crystal & space group & functional & result \\
\hline
Cu$_{6}$ZnSi & P$\bar{6}$m2, #187 & r2SCAN meta-GGA & n(Cu 3d) per atom summed over filled states 9.8; E$_{F}$-referenced center of mass of the occupied Cu 3d partial DOS -3.50 eV; n(Zn 3d) per atom summed over filled states 10; E$_{F}$-referenced center of mass of the occupied Zn 3d partial DOS -7.86 eV; n(Si 3p) per atom summed over filled states 3.5; E$_{F}$-referenced center of mass of the occupied Si 3p partial DOS -4.53 eV \\
MgCrF$_{5}$ & Immm, #71 & r2SCAN+U & n(Cr 3d) per atom summed over filled states 3.8; mean energy of the filled chromium 3d states measured from the valence band edge -2.13 eV; n(F 2p) per atom summed over filled states 5.7; mean energy of the filled fluorine 2p states measured from the valence band edge -3.76 eV \\
Rh$_{2}$Ga$_{3}$ & I4/mmm, #139 & r2SCAN meta-GGA & n(Rh 4d) per atom summed over filled states 8.4; E$_{F}$-referenced center of mass of the occupied Rh 4d partial DOS -2.94 eV; n(Ga 4s) per atom summed over filled states 1.0; E$_{F}$-referenced center of mass of the occupied Ga 4s partial DOS -7.37 eV; n(Ga 4p) per atom summed over filled states 2.0; E$_{F}$-referenced center of mass of the occupied Ga 4p partial DOS -4.70 eV \\
Sr$_{4}$Pd$_{3}$P & Pmm2, #25 & r2SCAN meta-GGA & n(Pd 4d) per atom summed over filled states 9.6; E$_{F}$-referenced center of mass of the occupied Pd 4d partial DOS -2.69 eV; n(P 3p) per atom summed over filled states 4.5; E$_{F}$-referenced center of mass of the occupied P 3p partial DOS -2.77 eV \\
Sc$_{2}$Ru$_{5}$ZnSi$_{2}$ & P4/mbm, #127 & r2SCAN meta-GGA & n(Si 3p) per atom summed over filled states 2.7; E$_{F}$-referenced center of mass of the occupied Si 3p partial DOS -4.21 eV \\
PrPdIn & P$\bar{6}$2m, #189 & r2SCAN meta-GGA & n(In 5p) per atom summed over filled states 2.1; E$_{F}$-referenced center of mass of the occupied In 5p partial DOS -2.14 eV \\
Ba$_{2}$MnSi$_{2}$O$_{7}$ & C2/c, #15 & r2SCAN+U & n(Ba 5p) per atom summed over filled states 5.9; mean energy of the filled barium 5p states measured from the valence band edge -11.38 eV; n(Mn 3d) per atom summed over filled states 5.2; mean energy of the filled manganese 3d states measured from the valence band edge -1.86 eV; n(Si 3p) per atom summed over filled states 0.9; mean energy of the filled silicon 3p states measured from the valence band edge -4.80 eV \\
Ca2SnSe3 & Immm & r2SCAN+rVV10 & n(Sn 5s) per atom summed over filled states 1.9; mean energy of the filled tin 5s states measured from the valence band edge -5.68 eV; n(Sn 5p) per atom summed over filled states 1.7; n(Se 4p) per atom summed over filled states 5.1; mean energy of the filled selenium 4p states measured from the valence band edge -2.73 eV \\
TaReSi & Ima2, #46 & r2SCAN meta-GGA & n(Ta 5d) per atom summed over filled states 4.1; E$_{F}$-referenced center of mass of the occupied Ta 5d partial DOS -3.46 eV; n(Re 5d) per atom summed over filled states 6.2; E$_{F}$-referenced center of mass of the occupied Re 5d partial DOS -3.28 eV; n(Si 3p) per atom summed over filled states 2.9; E$_{F}$-referenced center of mass of the occupied Si 3p partial DOS -4.79 eV \\
C$_{12}$H$_{10}$O$_{12}$Pb$_{3}$ & C2/c, #15 & r2SCAN+rVV10 & n(Pb 6s) per atom summed over filled states 1.9; mean energy of the filled lead 6s states measured from the valence band edge -5.19 eV; n(Pb 6p) per atom summed over filled states 0.9; mean energy of the filled lead 6p states measured from the valence band edge -3.15 eV; n(H 1s) per atom summed over filled states 0.7; mean energy of the filled hydrogen 1s states measured from the valence band edge -4.81 eV \\
Th$_{3}$P$_{4}$ & I$\bar{4}$3d, #220 & r2SCAN meta-GGA & n(Th 6d) per atom summed over filled states 2.5; n(Th 5f) per atom summed over filled states 0.6; mean energy of the filled thorium 5f states measured from the valence band edge -1.45 eV; n(P 3p) per atom summed over filled states 3.6; mean energy of the filled phosphorus 3p states measured from the valence band edge -2.07 eV \\
AgMnO2 & C2/m & r2SCAN+U & n(Ag 4d) per atom summed over filled states 9.7; mean energy of the filled silver 4d states measured from the valence band edge -3.52 eV; n(Mn 3d) per atom summed over filled states 4.9; mean energy of the filled manganese 3d states measured from the valence band edge -3.78 eV; n(O 2p) per atom summed over filled states 5.1; mean energy of the filled oxygen 2p states measured from the valence band edge -3.93 eV \\
LaSn$_{2}$Bi$_{3}$ & Pmc2$_{1}$, #26 & r2SCAN+rVV10 & n(La 5d) per atom summed over filled states 2.2; E$_{F}$-referenced center of mass of the occupied La 5d partial DOS -2.30 eV; n(La 4f) per atom summed over filled states 0.2; E$_{F}$-referenced center of mass of the occupied La 4f partial DOS -1.30 eV; n(Sn 5s) per atom summed over filled states 1.6; E$_{F}$-referenced center of mass of the occupied Sn 5s partial DOS -6.99 eV \\
CoPt & Cm & r2SCAN meta-GGA & n(Co 3d) per atom summed over filled states 7.6; E$_{F}$-referenced center of mass of the occupied Co 3d partial DOS -2.85 eV; n(Pt 5d) per atom summed over filled states 9.0; E$_{F}$-referenced center of mass of the occupied Pt 5d partial DOS -3.91 eV \\
Cs$_{4}$U$_{3}$Si$_{4}$O$_{17}$ & Cm, #8 & r2SCAN+U & n(Cs 5p) per atom summed over filled states 5.9; mean energy of the filled cesium 5p states measured from the valence band edge -8.73 eV; n(U 6d) per atom summed over filled states 1.5; mean energy of the filled uranium 6d states measured from the valence band edge -5.24 eV; n(U 5f) per atom summed over filled states 2.6; mean energy of the filled uranium 5f states measured from the valence band edge -2.31 eV \\
CsCeScS$_{5}$ & Cmcm, #63 & r2SCAN+rVV10 & n(S 3p) per atom summed over filled states 4.6; mean energy of the filled sulfur 3p states measured from the valence band edge -2.18 eV \\
KPu$_{2}$Br$_{8}$ & P$\bar{1}$, #2 & r2SCAN+U & n(K 3p) per atom summed over filled states 6.0; E$_{F}$-referenced center of mass of the occupied K 3p partial DOS -13.02 eV; n(Pu 6d) per atom summed over filled states 2.1; n(Pu 5f) per atom summed over filled states 5.0; E$_{F}$-referenced center of mass of the occupied Pu 5f partial DOS -1.91 eV; n(Br 4p) per atom summed over filled states 5.3 \\
Y2TaNbGe2 & P-4m2 & r2SCAN meta-GGA & n(Y 4d) per atom summed over filled states 2.1; E$_{F}$-referenced center of mass of the occupied Y 4d partial DOS -1.91 eV; n(Ta 5d) per atom summed over filled states 3.9; E$_{F}$-referenced center of mass of the occupied Ta 5d partial DOS -1.92 eV; n(Nb 4d) per atom summed over filled states 4.3; E$_{F}$-referenced center of mass of the occupied Nb 4d partial DOS -1.93 eV \\
LaRhPtGa2 & P4/nmm & r2SCAN meta-GGA & n(La 5d) per atom summed over filled states 2.0; E$_{F}$-referenced center of mass of the occupied La 5d partial DOS -2.80 eV; n(La 4f) per atom summed over filled states 0.2; E$_{F}$-referenced center of mass of the occupied La 4f partial DOS -2.00 eV; n(Rh 4d) per atom summed over filled states 8.4; E$_{F}$-referenced center of mass of the occupied Rh 4d partial DOS -2.49 eV \\
Na$_{5}$AmNbP$_{4}$ & Cc, #9 & r2SCAN meta-GGA & n(Am 6d) per atom summed over filled states 1.9; n(Am 5f) per atom summed over filled states 6.8; mean energy of the filled americium 5f states measured from the valence band edge -0.31 eV; n(Nb 4d) per atom summed over filled states 4.1; n(P 3p) per atom summed over filled states 4.2; mean energy of the filled phosphorus 3p states measured from the valence band edge -2.44 eV \\
Nb$_{8}$Ni$_{2}$PdSb$_{4}$ & I$\bar{4}$2m, #121 & r2SCAN meta-GGA & n(Nb 4d) per atom summed over filled states 4.4; E$_{F}$-referenced center of mass of the occupied Nb 4d partial DOS -2.20 eV; n(Ni 3d) per atom summed over filled states 8.7; E$_{F}$-referenced center of mass of the occupied Ni 3d partial DOS -2.67 eV; n(Pd 4d) per atom summed over filled states 9.4; E$_{F}$-referenced center of mass of the occupied Pd 4d partial DOS -3.53 eV \\
SrCe$_{2}$Se$_{2}$F$_{4}$ & I4/mmm, #139 & r2SCAN meta-GGA & n(F 2p) per atom summed over filled states 5.6; mean energy of the filled fluorine 2p states measured from the valence band edge -6.40 eV \\
MnGa2WO8 & Cmmm & r2SCAN+U & n(Mn 3d) per atom summed over filled states 4.8; mean energy of the filled manganese 3d states measured from the valence band edge -4.22 eV; n(Ga 4s) per atom summed over filled states 0.5; mean energy of the filled gallium 4s states measured from the valence band edge -6.18 eV; n(Ga 4p) per atom summed over filled states 0.7; mean energy of the filled gallium 4p states measured from the valence band edge -4.23 eV \\
DyAuPb & F-43m & r2SCAN meta-GGA & n(Pb 6p) per atom summed over filled states 3.1; E$_{F}$-referenced center of mass of the occupied Pb 6p partial DOS -2.68 eV \\
Zr3SiN & Cmcm & r2SCAN meta-GGA & n(Zr 4d) per atom summed over filled states 2.9; E$_{F}$-referenced center of mass of the occupied Zr 4d partial DOS -2.18 eV; n(Si 3p) per atom summed over filled states 3.0; E$_{F}$-referenced center of mass of the occupied Si 3p partial DOS -2.70 eV; n(N 2p) per atom summed over filled states 4.1; E$_{F}$-referenced center of mass of the occupied N 2p partial DOS -4.68 eV \\
Ca$_{3}$Au$_{9}$In$_{2}$ & Immm, #71 & r2SCAN meta-GGA & n(Au 5d) per atom summed over filled states 9.8; E$_{F}$-referenced center of mass of the occupied Au 5d partial DOS -4.57 eV; n(In 5s) per atom summed over filled states 1.5; E$_{F}$-referenced center of mass of the occupied In 5s partial DOS -5.77 eV; n(In 5p) per atom summed over filled states 2.5; E$_{F}$-referenced center of mass of the occupied In 5p partial DOS -3.61 eV \\
TlInGa$_{2}$Br$_{8}$ & I$\bar{4}$m2, #119 & r2SCAN+rVV10 & n(Ga 4s) per atom summed over filled states 0.9; mean energy of the filled gallium 4s states measured from the valence band edge -7.76 eV; n(Ga 4p) per atom summed over filled states 1.6; n(Br 4p) per atom summed over filled states 5.3; mean energy of the filled bromine 4p states measured from the valence band edge -2.03 eV \\
Pr3Co3Ga & Cmcm & r2SCAN meta-GGA & n(Ga 4p) per atom summed over filled states 2.4; E$_{F}$-referenced center of mass of the occupied Ga 4p partial DOS -2.37 eV \\
Ca$_{2}$CuIn$_{3}$ & Pmm2, #25 & r2SCAN meta-GGA & n(Cu 3d) per atom summed over filled states 9.8; E$_{F}$-referenced center of mass of the occupied Cu 3d partial DOS -2.77 eV; n(In 5s) per atom summed over filled states 1.3; E$_{F}$-referenced center of mass of the occupied In 5s partial DOS -5.70 eV; n(In 5p) per atom summed over filled states 2.7; E$_{F}$-referenced center of mass of the occupied In 5p partial DOS -2.23 eV \\
NbMnNiPt & Pmmm, #47 & r2SCAN meta-GGA & n(Pt 5d) per atom summed over filled states 8.9; E$_{F}$-referenced center of mass of the occupied Pt 5d partial DOS -4.45 eV \\
AuRhTe$_{2}$ & R$\bar{3}$m, #166 & r2SCAN+rVV10 & n(Au 5d) per atom summed over filled states 9.7; E$_{F}$-referenced center of mass of the occupied Au 5d partial DOS -3.81 eV; n(Rh 4d) per atom summed over filled states 8.3; E$_{F}$-referenced center of mass of the occupied Rh 4d partial DOS -3.10 eV; n(Te 5s) per atom summed over filled states 1.8; E$_{F}$-referenced center of mass of the occupied Te 5s partial DOS -12.18 eV \\
ScGeMoO$_{6}$ & P4$_{2}$nm, #102 & r2SCAN+U & n(Mo 4d) per atom summed over filled states 3.5; mean energy of the filled molybdenum 4d states measured from the valence band edge -4.05 eV; n(O 2p) per atom summed over filled states 4.9; mean energy of the filled oxygen 2p states measured from the valence band edge -3.12 eV \\